Calculated properties

Calculations on Pd substituting for Au in LiAuP2 [Cc] (1 in 10) with MGGAC yield a theoretical largest spacing between adjacent energy levels near the Fermi level of 0.331 eV and a theoretical electronic gap between occupied and empty levels of 0.000 eV.